Calculated properties

a mean-field microkinetic model on optB88-vdW//rev-vdW-DF2 (worse than guessing on published processes) predicts that the EBCHDRu–purge–H₂O–purge sequence for thermal ALD of Ru on a Ru(101̄5) substrate (doses: 10 Pa for 2 s then 100 Pa for 10 s, with 5 s purges, PhEt: ethylbenzene, chd: 1,3-cyclohexadiene) (remark: this model missed its lab check; every site acts as a step edge in the model; the precursor already loosens a ligand as it lands; the model has no sink for the precursor's carbon, so any that stays limits growth; no growth of Ru, with solid RuO2 favoured; that may be false, as this functional puts deposition too far uphill; not yet steady) has a net per-cycle Ru growth at 100 °C of 0.056 atoms/nm².